DFT results

| compound | case | method | remark | result |
|---|---|---|---|---|
| reaction Cu(Me-amd)* → Cu(CH3NC(CH3)NCH2)* + H* on Al-terminated θ-CuAl2(001) precovered with 15.7 Al per nm² | 1.46 nm² cell, Me-amd: N,N'-dimethylacetamidinate | optB88-vdW//rev-vdW-DF2 | the same calculation in rev-vdW-DF2 missed its lab check on clean surfaces' barriers; the surface itself rearranges; an adsorbed state may be short-lived; no saddle was found on the path | E$_{max}$(proposed path) − E(adsorbed reactant) 1.47 eV |
| AlCl3* → AlCl2* + Cl* step on Al-terminated Al3Ti(110) at a CH3CH(CH3)O precoverage of 3.6 nm⁻² | A = 1.4 nm² | optB88-vdW//rev-vdW-DF2 | the same calculation in rev-vdW-DF2 missed its lab check on clean surfaces' barriers; the layer rearranges into a higher form than its reference, and a lower one may exist; an adsorbed state may be short-lived; no saddle was found on the path | E$_{max}$(proposed path) − E(adsorbed reactant) 0.17 eV |
| bond-breaking step N$_{2}$O* → N$_{2}$* + oxygen adatom on rhodium (111) with a preadsorbed CH$_{2}$CHCH$_{2}$ density of 3.0 nm⁻² | surface cell area 1.01 nm² | RPBE//rev-vdW-DF2 | no saddle was found on the path; the reactant is unbound in this method, so this means little; the top lies below the separated reactants or products | E$_{max}$(proposed path) − E(adsorbed reactant) -0.04 eV |
| splitting of Ni(CO)$_{4}$* into Ni(CO)$_{3}$* + CO* on the mixed aluminum/nickel-terminated NiAl(110) surface | - | r²SCAN+rVV10//rev-vdW-DF2 | the same calculation in rev-vdW-DF2 missed its lab check; no saddle was found on the path | E$_{max}$(proposed path) − E(adsorbed reactant) 0.00 eV; top of the proposed energy profile, with the gas-phase reactant as the zero of energy -2.12 eV |
| Al(CH3)2Cp(ads) → Al(CH3)Cp(ads) + CH$_{3}$(ads) on RuAl(110) with mixed Al/Ru termination | - | RPBE//rev-vdW-DF2 | an adsorbate's ring lies on the surface, and has nearly left its metal; no saddle was found on the path; the top lies below the separated reactants or products | E$_{max}$(proposed path) − E(adsorbed reactant) -0.07 eV |
| decomposition of Al(CH$_{3}$)$_{2}$Cl* to Al(CH$_{3}$)Cl* + CH$_{3}$* on D0₂₃-structured (I4/mmm) ZrAl$_{3}$(110) with Al termination | - | RPBE//rev-vdW-DF2 | no saddle, as the path falls straight to the products; the top lies below the separated reactants or products | E$_{max}$(proposed path) − E(adsorbed reactant) -0.07 eV; top of the proposed energy profile, with the gas-phase reactant as the zero of energy -0.67 eV |
| the reaction Ta(CH3)3(NH)Cl2* → Ta(CH3)3Cl2* + NH* on N-terminated ε-TaN(10-11) | - | rev-vdW-DF2 | this method missed its lab check; no saddle, and the path may rise further | E$_{max}$(proposed path) − E(adsorbed reactant) 1.93 eV |
| reaction Ru(chd)(CO)3* → Ru(chd)(CO)2* + CO* on Ru(10-15) precovered with 11.8 H per nm² | 1.69 nm² cell, chd: 1,3-cyclohexadiene | rev-vdW-DF2 | this method missed its lab check on clean surfaces' barriers; an adsorbed state may be short-lived; no saddle, as the path falls straight to the products; the top lies below the separated reactants or products | E$_{max}$(proposed path) − E(adsorbed reactant) -0.09 eV |
| the reaction Al(CH3CH(CH2)CH3)2(EtCp)* → Al(CH3CH(CH2)CH3)2* + (EtCp)* on Al/Ir-terminated IrAl(110) | - | r²SCAN+rVV10//rev-vdW-DF2 | the same calculation in rev-vdW-DF2 missed its lab check; an adsorbate's ring lies on the surface, and has nearly left its metal; no saddle was found on the path | E$_{max}$(proposed path) − E(adsorbed reactant) 0.77 eV |
| splitting of SiH$_{3}$SiH$_{2}$SiH$_{2}$* into SiH$_{2}$SiH$_{2}$* + SiH$_{3}$* on the mixed cobalt/silicon-terminated CoSi$_{2}$(110) surface | - | r²SCAN+rVV10//rev-vdW-DF2 | the same calculation in rev-vdW-DF2 missed its lab check; a bond is so stretched that an adsorbate may be little more than its pieces; the barrier may be far too high, as the path may not begin at the reactant's lowest pose; no saddle, as the path falls straight to the products | E$_{max}$(proposed path) − E(adsorbed reactant) 0.39 eV |
| the reaction Si3H8* → SiH3SiH2SiH2* + H* on Co/Si-terminated CoSi(100) precovered with 1.3 iPr-amd per nm² | 1.56 nm² cell, iPr-amd: N,N'-diisopropylacetamidinate | optB88-vdW//rev-vdW-DF2 | the same calculation in rev-vdW-DF2 missed its lab check on clean surfaces' barriers; an adsorbate has partly split; an adsorbed state may be short-lived; it may split as it lands; no saddle, as the path falls straight to the products | E$_{max}$(proposed path) − E(adsorbed reactant) 0.23 eV |
| elementary step CHCCHCC* → CHCC* + CHC* on CoAl(110) (Al/Co termination) precovered with 6.6 O per nm² | surface cell area 0.91 nm² | rev-vdW-DF2 | this method missed its lab check on clean surfaces' barriers; the layer rearranges into a higher form than its reference, and a lower one may exist; the barrier may be far too high, as the top wasn't joined to the reactant; no saddle, as the path falls straight to the products | E$_{max}$(proposed path) − E(adsorbed reactant) 1.41 eV; maximum energy along the proposed path relative to the separately adsorbed products 1.78 eV |